Calculated properties

Mg-Zr-In compound MgZr2In3 (Cmmm), (001) surface plane by r2SCAN => work function Φ 4.00 eV
Co-Al-Sn compound Co2AlSn2 (P-3m1) by r2SCAN => magnetic moment 0.00 Bohr magnetons per atom
lanthanum gold germanide (LaAu3Ge2) (C2/m) by r2SCAN => bulk modulus B_0 93 GPa
BaSi4O9 (P-6c2), neutral Si vacancy by r2SCAN => change in net spin moment caused by a single vacancy 0.00 μB
MgTe2O5 (Pbcn) by r2SCAN => formation energy from the elements -1.60 eV per atom
HfZr4C5 (I4/mmm), interstitial Ni by r2SCAN => single-atom nickel binding energy in the host -4.32 eV, change in cell volume induced by one extra nickel atom 14.8 Å³, change in total cell magnetisation on addition of one nickel atom 0.00 μB
potassium indium chromium oxide (KInCr2O8) (R-3) by r2SCAN+rVV10 => interband spacing to the next-higher band at the electron band edge 0.36 eV, minimum VB1–VB2 splitting over states near the VBM 0.00 eV, minimum eigenvalue of the hole effective-mass tensor 6.36 m0, hole effective mass in the heaviest direction 7.87 m0, depth of the highest opposite-spin valence state below the valence band maximum 0.00 eV, energy separation to the next band at the valence band maximum 0.13 eV
GaAsSe3 (Cmc21) by r2SCAN+rVV10 => cell volume per atom 24.6 Å³/atom